DFT-HSE06 predicts that the S–Si complex (S_O–Si_Hf) in monoclinic HfO₂ (charge +1, spin 1/2, on the O site with 4 Hf at a mean 2.20 Å, about C1 symmetry, nucleus: O with 3 Hf at 2.04 to 2.18 Å, 2.74 Å from the atom with the most spin) (remark: this charge is never the stable one) has a ¹⁷O A-tensor eigenvalue of smallest magnitude of -3.11 MHz, an intermediate-magnitude principal value of the ¹⁷O hyperfine tensor of -3.28 MHz, a ¹⁷O HFC principal value A_ii (greatest in magnitude) of -8.69 MHz and a core-polarisation term of the isotropic ¹⁷O HFCC of 1.28 MHz.

DFT-HSE06 gives Bi on Se's site in 2H-MoSe2 (P63/mmc) (remark: not checked against measurements) a highest stable defect charge state of 0.00 e and a lowest stable charge state of -1 e.

DFT-PBEsol predicts that Co migration along the Ti-terminated Rh(111)/TiN(111) coincidence interface (16:13 surface unit cells, twist angle 13.9°, in-plane strain in TiN of -0.4% and -0.4%) (remark: the same calculation in r2SCAN missed its lab check; an idealized interface) has a segregation energy relative to the most stable site in bulk Rh (negative = favourable) of -0.07 eV.

rev-vdW-DF2//r²SCAN+rVV10 gives the reaction La* + NbCl5(g) → [1 Nb in La's place, with 2 Cl adsorbed]* + LaCl3(g) at a top La atom (originally bonded to 6 O) on clean h-La₂O₃(0001) (periodic surface cell, 1.20 nm² in area) (remark: not checked against measurements) a reaction energy ΔE of the surface conversion of -2.77 eV.

rev-vdW-DF2 gives a bilayer of ZrSSe (S-Zr-Se from the bottom) on ZrSSe (Se-Zr-S from the bottom) in AcB AcB stacking (bottom-up stacking notation, uppercase anions) (remark: not checked against measurements; sensitive to the choice of valence shells) an energy of this stacking minus that of AcB CbA stacking of -28.24 meV per unit cell and a vdW gap d_vdW (atomic plane to atomic plane) of 2.923 Å.

r²SCAN molecular dynamics gives one impact of a neutral 35 eV Ar atom on GaN(0001) at an Cl coverage of 3/4 relative to the outermost Ga atoms (normal incidence, impact parameter 1.42 Å to Cl (1.8 Å above the top) and 0.16 Å to Ga (0.1 Å below the top), slab at 0 K) (remark: not checked against measurements; the total energy wasn't well conserved; one trajectory, not a mean) a kinetic energy of the reflected argon atom of 5.80 eV, a fraction of incident energy retained by the reflected Ar of 16.6 % and a kinetic energy of the Cl ejected from the front of 0.19 eV.

DFT-r2SCAN gives V_O + F near the interface of a-HfO₂ on a-InGaZn₄O₇ (in the amorphous HfO₂, 0.2 Å away from interface 1) (remark: one site in one model; the defect moves or rebonds away from this site; a lower structure may be missing; its depth differs with its charge; not checked against measurements) a binding energy with respect to atomic F (positive = exothermic binding) at E_F = E_V of amorphous InGaZn₄O₇ of 2.74 eV, a dissociation energy for release of a free F atom, E_F at midgap of a-InGaZn₄O₇ of 3.40 eV and an E_b(F) at E_F = E_C of a-InGaZn₄O₇ (vs. free F atom, E_b > 0 means bound) of 4.06 eV.

rev-vdW-DF2 predicts that the reaction HCOOH* → CHOH* + O* on Mo(110) precovered with 1.8 CH2CHCHCH2 per nm² (1.12 nm² cell) (remark: this method missed its lab check on clean surfaces' barriers; the layer has a lower arrangement that the search missed; the barrier may be too high, as the path starts above the reactants' lowest state; any barrier to entering the layer is left out) has an E_TS relative to the gas-phase reactant of -1.19 eV.

ωB97M-V/SMD//B3LYP-D4 with no outer waters predicts that the aqueous [Te(H₃SiO₄)(OH)₃] complex (seesaw, singlet, ligand bound by 1 O, protonated at O ×3; ligand, in any protonation state: silicate) has a HOMO energy level (E_HOMO) of -10.707 eV, a LUMO energy (may be a diffuse state) of 0.359 eV, a gas-to-solution transfer energy (continuum solvent model) of -117.9 kJ mol⁻¹ and a molecular dipole moment of 3.96 D.

harmonic transition-state theory on r²SCAN+rVV10//rev-vdW-DF2 gives the elementary step SiH₃N(CH₃)₂* → SiH₂N(CH₃)₂* + H* on the Si termination of TaSi₂(101̄2) at 17.7 nm⁻² Ta precoverage (slab area 1.53 × 10⁻¹⁴ cm² per cell) (remark: the same calculation in rev-vdW-DF2 missed its lab check on clean surfaces' barriers; an adsorbed state may be short-lived; it may split as it lands; the layer has a lower arrangement that the search missed; may be too fast, as any rise to the separated fragments isn't counted) a lg(k_fwd/s⁻¹) at 200 °C of 12.4, a lg(k_fwd/s⁻¹) at 300 °C of 12.6 and a lg(k_fwd/s⁻¹) at 400 °C of 12.7.

HSE06 + one-dimensional multiphonon theory gives Fe at the Si position in 4H-SiC (h configuration on the Si sublattice, M(q = 0) = 4 μ_B, M(q = -1) = 5 μ_B) (remark: from an extrapolated curve; other routes probably dominate; such values missed their lab check badly, and real capture can be far faster) a direct nonradiative multiphonon hole capture cross section at T = 300 K, initial charge state -1 of 2e-15 cm², a direct nonradiative multiphonon hole capture cross section at T = 150 K, initial charge state -1 of 3.2e-15 cm², a direct nonradiative multiphonon hole capture cross section at T = 450 K, initial charge state -1 of 2e-15 cm², a hole trapping coefficient at 300 K via direct multiphonon emission, trap charge state -1 prior to capture of 1.8e-08 cm³/s and a thermal activation energy of σ_p near 300 K, hole capture by the defect in charge state -1 of -0.01 eV.

DFT-r2SCAN predicts that N trapped at a vacancy of Si in VSi₂ (P6₂22) (remark: not checked against measurements) has a log₁₀(N_vac/N_host) for a trapped N fraction of 0.5 at T = 100 °C of -20.0, a log₁₀(N_vac/N_host) for a trapped N fraction of 0.5 at T = 400 °C of -11.4 and a log₁₀(N_vac/N_host) for a trapped N fraction of 0.5 at T = 800 °C of -7.4.

r²SCAN+rVV10//rev-vdW-DF2 gives the reaction Zr(CH3)2(Cp)* → Zr(CH3)(Cp)* + CH3* on Al-terminated D023-ZrAl3(110) (remark: the same calculation in rev-vdW-DF2 missed its lab check) a barrier height from the adsorbed reactant to the transition state of 0.32 eV.

rev-vdW-DF2 gives the reaction O2* → 2 O* on Rh(111) precovered with 1.3 hfac per nm² (1.57 nm² cell, hfac: hexafluoroacetylacetonate) (remark: this method missed its lab check on clean surfaces' barriers) a barrier height from the adsorbed reactant to the transition state of 0.13 eV and a reverse activation barrier from the separately adsorbed products of 2.75 eV.

rev-vdW-DF2 predicts that adsorbed atomic H on Al-terminated RuAl(100) precovered with 3.7 × 10¹⁴ I atoms/cm² (slab area 1.07 × 10⁻¹⁴ cm² per cell) has a shortest H-Ru distance (adsorbate H, surface Ru) of 1.67 Å.

DFT-HSE06 predicts that Be on Al's site in wurtzite AlN (P63mc) (charge 0, spin 1/2, about C3v symmetry, nucleus: Al with 4 N at 1.88 to 1.91 Å, 3.75 Å from the atom with the most spin, mean of 6 alike) has a ²⁷Al nuclear quadrupole coupling constant (NQCC) of 2.66 MHz, an EFG asymmetry (V_xx − V_yy)/V_zz of 0.82 and a local spin population from Voronoi analysis of 0.000 electrons.